Simulation summary

We ran DFT (PBEsol) on tetragonal Pd5MgP (space group P4/mmm) (remark: not checked against measurements) and found that its electron-phonon coupling constant λ is 0.175, its transport electron-phonon coupling constant λ_tr (along a) is 0.181, its transport electron-phonon coupling constant λ_tr (along c) is 0.182 and its logarithmic average phonon energy ω_log is 15.7 meV.
When the reaction Mo(NtBu)2(NMe2)2 → Mo(NtBu)(NMe2)2* + NtBu* (Mo(NtBu)2(NMe2)2 = bis(tert-butylimido)bis(dimethylamido)molybdenum) at a full inhibitor layer of butylphosphonic acid (bound by BuPO3H2 → PC4H10O3* + ½ H2; 5.9 per nm²) on clean (110) facet of Mo (A = 1.54 nm² per cell) is calculated with r2SCAN+rVV10 (remark: not checked against measurements; a structure isn't fully relaxed; a surface atom is drawn up, over an unknown barrier; from a constrained structure, not a true saddle; its electronic state is in doubt), the transition-state energy (relative to the separated reactants) is 7.29 eV, the activation barrier (from the adsorbed state) is 7.91 eV and the shift of the transition-state energy by the inhibitor (inhibited less uninhibited surface, each at its best site) is 12.12 eV.
We ran r2SCAN meta-GGA on Zn/W co-doped rocksalt AlN with 25% Zn and 8.33% W on the cation sites (no applied stress, one SQS realization with cell contents Al32Zn12W4N48) (remark: not checked against measurements) and found that its lattice constant a is 4.154 Å.
We ran r2SCAN+rVV10 on I on Te's site in alpha-As2Te3 (space group C2/m) (on the 4i site with 3 As neighbours at a mean 2.82 Å) and found that its Bader charge of the I atom (defect charge +1) is -0.18 e and its Bader charge of the I atom (defect charge -1) is -0.40 e.
We ran r2SCAN meta-GGA on Pt on the Ni site (PtNi) in cubic AlNi (space group Pm-3m) (remark: not checked against measurements) and found that its solution energy (against bulk Pt and bulk Ni) is -0.57 eV.
When wurtzite Zn0.67Mg0.33O with cerium substituted on 2.08% of cation sites and a compensating cation-vacancy concentration of 2.08% of cation sites (no applied stress, one SQS realization with cell contents Zn30Mg16CeO48) is calculated with DFT (PBEsol) (remark: the same calculation in r2SCAN+rVV10 missed its lab check), the optical permittivity perpendicular to c is 4.17 and the optical permittivity along c is 4.26.
We ran LAK + Boltzmann transport with a constant mean free path on orthorhombic Tl11Cd2Cs5 (space group Amm2) (geometry optimized at the r²SCAN level, axis convention a < c < b) (remark: the same calculation in r2SCAN missed its lab check; so anisotropic that a polycrystal's value can lie far from the mean) and found that its apparent carrier density from the size of the mean Hall coefficient at 295 K is 0.134 ×10²² cm⁻³ and its Hall mobility at 295 K per nm of mean free path is 7.40 cm²/(V s).
When one N atom replacing one O atom in a-InGaZnO4 at a reduced density of 5.24 g/cm³ (O site, d(Zn–O) = 1.86, 1.89 Å and d(In–O) = 2.05 Å in the defect-free cell) is calculated with HSE06 (relaxed in HSE06) (remark: a learned potential made the glass; not checked against measurements, and a related check on crystals missed; one site in one model), the effective correlation energy U is 0.78 eV.
We ran LAK on r2SCAN geometries on an O atom (bonded to 2 In and 2 Zn; 3.63 Å from the defect) at an O vacancy (charge +2; the missing O was bonded to 2 In, 1 Ga and 1 Zn; nearest metals Zn at 2.0 Å, In at 2.3 Å, In at 2.4 Å, Ga at 2.5 Å and Ga at 2.7 Å) in non-crystalline In–Ga–Zn oxide with [In]:[Ga]:[Zn] = 4:2:3 (remark: such values missed their lab check; a learned potential made the glass; the sign means little, as η is near 1) and found that its quadrupole coupling C_Q of ¹⁷O is -2.78 MHz.
When the reaction PH3(g) → PH2* + H* (dissociative adsorption) at the two atoms of one dimer (bare Ge and bare Ge) on clean Si(001)-2×1 (2.36 nm² cell) is calculated with transition-state theory on HSE06-D3(BJ)//r2SCAN+rVV10 (remark: r2SCAN+rVV10 missed its lab check on barriers), the log10 of the rate of crossing the barrier in s⁻¹ (from the gas at 1 Torr, per free site, 400 °C) is 3.7, the log10 of the rate of crossing the barrier in s⁻¹ (from the gas at 1 Torr, per free site, 600 °C) is 3.4, the log10 of the rate of crossing the barrier in s⁻¹ (from the gas at 1 Torr, per free site, 800 °C) is 3.3 and the log10 of the rate of crossing the barrier in s⁻¹ (from the gas at 1 Torr, per free site, 1000 °C) is 3.2.
We ran detailed balance with unit sticking on optB88-vdW//rev-vdW-DF2 on SiH3N(C(CH3)(NCH3))(CH3) adsorbed on Si-terminated CoSi2(111) (remark: the same calculation in rev-vdW-DF2 missed its lab check on binding energies) and found that its log10 of the desorption rate constant in s⁻¹ (200 °C) is 7.6, its log10 of the desorption rate constant in s⁻¹ (300 °C) is 9.6 and its log10 of the desorption rate constant in s⁻¹ (400 °C) is 11.0.
When an I atom (bonded to Hf, and to Si of the surface; one of 2 alike) of intact adsorbed HfI4 on pristine p(2×2)-reconstructed Si(100) with buckled dimers (adsorption density 0.85 nm⁻²) is calculated with HSE06 ΔSCF on r2SCAN+rVV10 geometries (remark: not checked against measurements), the core-level I 3d5/2 binding-energy shift (relative to I bonded to Hf in gaseous HfI4) is -1.03 eV.
When BCl3 adsorbed on α-cristobalite SiO2(101) with 4.9 F per nm² (intact molecule, surface coverage 0.61 nm^-2) is calculated with RPBE-D3//r2SCAN+rVV10 (remark: not checked against measurements), the adsorption energy (negative if bound) is -0.29 eV.
We ran HSE06 ΔSCF on r2SCAN geometries on an In atom (with a share of the trapped electrons; neighbours O at 2.12, 2.16, 2.18, 2.25 and 2.48 Å; nearest metal In at 2.74 Å; 5.03 Å from the defect) at interstitial H (charge -1; as a hydroxyl; nearest metals In at 2.6 Å, Zn at 2.6 Å, In at 2.7 Å, In at 2.8 Å and Zn at 2.9 Å) in non-crystalline In–Ga–Zn oxide with [In]:[Ga]:[Zn] = 10:1:1 (remark: not checked against measurements; a learned potential made the glass; it may ionize in a larger cell; metals trap two of the electrons, and in HSE06 such forms are almost never as stable as charge +1; without the cell's charged background, about 0.2 eV higher per unit of positive charge) and found that its core-level In 3d binding-energy shift (relative to its element's mean in the defect-free film) is -0.76 eV.
When CH3C(CH2)CH3(ads) → CH3C(CH)CH3(ads) + H(ads) on hexagonal MoSi2(10-11) (Si termination) is calculated with r2SCAN+rVV10//rev-vdW-DF2 (remark: not checked against measurements), the reaction energy (each species adsorbed separately) is 0.18 eV.
We ran r2SCAN meta-GGA on non-polar orthorhombic (Pbcn) HfO2 with La on 6.25% of the cation sites and compensating vacancies on 1.56% of the O sites, with the dopants filling adjacent cation planes in turn, normal to the polar phase's c axis (fully relaxed Hf30La2O63 supercell) (remark: not checked against measurements) and found that its shortest edge of the pseudocubic cell is 4.957 Å, its middle edge of the pseudocubic cell is 5.240 Å and its longest edge of the pseudocubic cell is 5.717 Å.
We ran r2SCAN+rVV10 + transition-state theory with a kT/h prefactor on a regular Si-Si bond near the interface of SiO2 on Si(001) (0.2 Å into the amorphous SiO2 from interface 2, total charge 0, reaction: Si-Si + HCl → Si-Cl + H-Si) (remark: one path at one site in one model; an end point may not be fully relaxed; more than one step, with one saddle converged; not checked against measurements) and found that its log10 of the zero-point-corrected forward rate per second (at 125 °C) is -19.0 and its log10 of the zero-point-corrected forward rate per second (at 400 °C) is -5.7.
We ran detailed balance with unit sticking on optB88-vdW//rev-vdW-DF2 on Al(CH3CH(CH2)CH3)2(Me-amd) adsorbed on Al/Sc-terminated Al3Sc(111) (Me-amd: N,N'-dimethylacetamidinate) (remark: the same calculation in rev-vdW-DF2 missed its lab check on binding energies) and found that its log10 of the desorption rate constant in s⁻¹ (200 °C) is 3.6, its log10 of the desorption rate constant in s⁻¹ (300 °C) is 6.6 and its log10 of the desorption rate constant in s⁻¹ (400 °C) is 8.7.
We ran HSE06 on r2SCAN+rVV10 geometries on an unsupported (112) nanosheet comprising 8 cationic layers of t-HfO2 (P42/nmc) (Miller indices referred to a 3.6 × 3.6 × 5.2 Å cell, under -1.5% biaxial strain, clean surfaces) (remark: not checked against measurements; it may have no barrier to the lower form; only metastable) and found that its surface energy (mean of both faces, relative to the equally strained crystal) is 1.60 J/m2, its energy relative to the bulk monoclinic (P21/c) phase without strain is 610.7 meV per cation and its magnitude of the difference between its faces' vacuum levels is 0.00 eV.
We ran r2SCAN meta-GGA on an O atom (bonded to 1 In, 1 Ga and 1 Zn; 3.32 Å from the defect) at interstitial H (charge -1; as H on metal; nearest metals Zn at 1.7 Å, In at 2.0 Å, Ga at 2.7 Å, In at 3.2 Å and In at 3.3 Å) in non-crystalline In–Ga–Zn oxide with [In]:[Ga]:[Zn] = 2:1:1 (remark: such values missed their lab check; a learned potential made the glass; usually not the lowest form at this charge) and found that its quadrupole coupling C_Q of ¹⁷O is 4.79 MHz and its field-gradient asymmetry η is 0.39.
We ran r2SCAN+rVV10 on monoclinic (P21/c) Hf0.5Zr0.5O2 with Er on 6.25% of the cation sites and compensating vacancies on 1.56% of the O sites (clamped to the polar phase's (111) plane at +2% biaxial strain, in its own lowest orientation, one quasi-random Hf15Zr15Er2O63 cell) and found that its density is 8.245 g/cm³ and its effective polar phonon frequency is 338 cm-1.
When O3 on unpassivated, bare Pd(111) (intact molecule, surface coverage 0.95 nm^-2) is calculated with vdW-DF2 (remark: the same calculation in r2SCAN+rVV10 missed its lab check; at best metastable, as a reacted form is lower in r2SCAN+rVV10), the adsorption energy (negative if bound) is -1.81 eV.
We ran transition-state theory on r2SCAN-D4//PBE0-D3(BJ) on the gas-phase reaction InCl2(NHMe) → InHCl2 + HN=CH2 (remark: not checked against measurements) and found that its log10 of the high-pressure rate constant in s⁻¹ (200 °C) is -4.3, its log10 of the high-pressure rate constant in s⁻¹ (300 °C) is -1.3 and its log10 of the high-pressure rate constant in s⁻¹ (400 °C) is 0.9.
We ran r2SCAN with spin–orbit coupling on B2 MgY (cell and coordinates from the r²SCAN meta-GGA) and found that its product ρλ of resistivity and mean free path (constant mean free path) is 12.0 ×10⁻¹⁶ Ω m².